With r2SCAN+rVV10, we obtain for TlSe-type InGaSe2 (I4/mcm) a volume per atom of 25.3 Å^3/atom.

Calculations on KC₃ON₄H (C2/c) (non-spin-polarized) with r2SCAN yield a volume per atom of 11.7 Å^3/atom.

With r2SCAN, we obtain for La₄Sb₃H₃ (I4̄3d) a volume per atom of 23.2 Å^3/atom.

With r2SCAN, we obtain for Sr₂ScNbO₆ (P2₁/c) a volume per atom of 13.1 Å^3/atom.

Calculations on Ag₃PdIn₂(SO₄)₆ (P1̄) with r2SCANh yield a volume per atom of 13.2 Å^3/atom.

Calculations on Hf₂TiO₆ (P2₁/c) with r2SCAN yield a volume per atom of 11.4 Å^3/atom.

With r2SCAN, we obtain for Ni6Cd2TlSn2 (R-3m) a volume per atom of 16.2 Å^3/atom.

Calculations on AgNi2O4 (P2/m) with r2SCAN yield a volume per atom of 11.9 Å^3/atom.